DFT results

Ba2O6ScTa (space group Pmm2, orthorhombic) was studied in DFT (PBEsol), where its longest distance from O to its first shell of neighbours equals 2.189 Å.
Within DFT (PBE), AlAs2HfTl (space group P-4m2, tetragonal) is found to have a density of states within about 0.2 eV of the Fermi level of 0.716 states/eV per atom.
Sn3Bi2 (space group P-3m1) was studied in RPBE (remark: doubtful: it includes the strain energy of another functional's geometry), where its formation energy equals 0.1 eV/atom.
fcc Ni was studied in r2SCAN meta-GGA, where its density of states within about 0.2 eV of the Fermi level equals 1.273 states/eV per atom, its mean Fermi velocity equals 3.439 10⁵ m/s, its spin polarisation near the Fermi level equals -77.54 %, its shear modulus (Hill average) equals 107.1 GPa, its Young's modulus (Hill average) equals 276.4 GPa and its elastic constant C11 equals 310.8 GPa. Experiment gives Ni (Fm-3m) a shear modulus of 73 GPa, a Young's modulus of 206 GPa (293 K) and a C11 of 247 GPa (fcc, 300 K).